| Compound | Symmetry | Case | Theory | Remark | Surface energy γ [J/m2] |
|---|---|---|---|---|---|
| TiNiAl2 intermetallic | P4/mmm, tetragonal | (110) surface plane, 6.0-Å-thick slab | DFT (LDA) | doubtful: it includes the strain energy of another functional's geometry | 2.04 |